| compound | symmetry | case | expt. | method | remark | result |
|---|---|---|---|---|---|---|
| TiHfNbC3 | Imm2 | - | - | DFT-HSE06 | - | average DOS within approximately ±0.2 eV of the Fermi level 0.211 states/eV per atom |
| CsKAg2Te2 | P-3m1 | - | - | r2SCAN+D3(BJ) | - | harmonic average of the effective mass of holes over crystal directions 0.190 m_e |
| Na2Ag2Br3I | P4/mmm | - | - | DFT-PBEsol | - | S-wave velocity of the polycrystalline material 1.513 km/s; elastic Debye temperature θD 172.1 K |
| AgAlB4 | No. 191 | - | - | RPA@r2SCAN | - | E_form 0.15 eV atom⁻¹ |
| Zn2SSe | No. 115 | at 1.5 GPa | - | TM | - | calculated direct band gap 1.937 eV |
| FrLuO2 | No. 194 | - | - | DFT-PBEsol | - | calculated direct band gap 2.764 eV |
| Ca2Nb2O7 (calcium pyroniobate) | No. 12 | - | - | DFT-PBEsol | - | bulk modulus 92 GPa |
| TiNiSb | No. 129 | - | - | DFT-HSE06 | - | lowest optical-branch frequency at the BZ center (negative for an imaginary mode) 64.21 1/cm |
| NaSbSe2 | No. 166 | - | - | DFT-PBEsol | - | lowest optical-branch frequency at the BZ center (negative for an imaginary mode) 77.54 1/cm; lattice thermal conductivity in the c direction at room temperature 1.080 W/m·K; isotropic average of the lattice thermal conductivity tensor at room temperature in the absence of isotopic disorder 1.517 W/m·K |
| Zn5Se2S2Te | Imm2 | - | - | DFT-r2SCAN | - | average electronic part of the relative permittivity 6.353; long-wavelength refractive index n∞ averaged over polarisation directions 2.521 |
| zinc-blende magnesium selenide | No. 216 | +3% biaxial strain in the (001) plane, other dimensions held | - | DFT-PBEsol | - | strain energy per atom 13.94 meV/atom; mean in-plane stress σ∥ (positive = tensile) 2.683 GPa |
| Ag2SnCdCl6 | No. 146 | - | - | evGW0@r2SCAN | - | calculated energy band gap 4.52 eV |
| Nb3W3AlSn | R3 | - | - | DFT-HSE06 | - | C33 315.8 GPa; C44 118.6 GPa; Hill-averaged Poisson ratio 0.310; longitudinal sound speed in the polycrystalline material 5.363 km/s; S-wave velocity of the polycrystalline material 2.814 km/s; elastic Debye temperature θD 365.8 K |
| Pd2CuSn4 | No. 166 | at 4 GPa | - | DFT-r2SCAN | - | calculated energy band gap 0.00 eV |
| SrMgO2 | P3121 | - | - | DFT-HSE06 | - | average volume per atom 15.3 Å³ per atom |
| Cs2Cd2BrCl5 | No. 8 | - | - | r2SCAN+rVV10 | - | calculated direct band gap 3.686 eV |
| InGa2AlAs4 | Pmm2 | +1.6% biaxial strain in the (001) plane | - | DFT-HSE06 | - | average volume per atom 24.6 Å³ per atom |
| Ge2SeS2 | Cc | - | - | DFT-PBEsol | - | harmonic average of the effective mass of holes over crystal directions 0.702 m_e; shear modulus (VRH average) 5.44 GPa; Young's modulus (Voigt–Reuss–Hill average) 13.23 GPa; ω_max(Γ) of the simulation cell 401.3 1/cm; Hill-averaged Poisson ratio 0.217; longitudinal sound speed in the polycrystalline material 2.150 km/s |
| Mg2MnHgTe4 | No. 156 | - | - | DFT-PBEsol | not the ground state | shear modulus (VRH average) 11.51 GPa; Young's modulus (Voigt–Reuss–Hill average) 31.46 GPa; C11 56.84 GPa; C12 34.26 GPa; C13 27.80 GPa; C33 60.36 GPa |
| Mg2Hg2SSe3 | No. 156 | - | - | DFT-PBEsol | - | shear modulus (VRH average) 14.32 GPa; Young's modulus (Voigt–Reuss–Hill average) 39.28 GPa; C11 72.09 GPa; C12 45.23 GPa; C13 36.82 GPa; C33 77.78 GPa |
| Li2TlGaTe4 | I-4 | - | - | DFT-PBEsol | doubtful | static relative permittivity 12.8 |
| Ir2NiGa | No. 123 | - | - | DFT-HSE06 | - | elastic Debye temperature θD 364.0 K |
| rock-salt hafnium monocarbide | - | +1.5% uniaxial strain along [110] | unstrained HfC (cubic, Fm-3m): resistivity 40 μΩ cm (293 K) | DFT-PBEsol | - | bulk resistivity at room temperature 14.2 uOhm cm |
| CuAlGe | No. 216 | - | - | DFT-PBEsol | - | bulk modulus 92 GPa |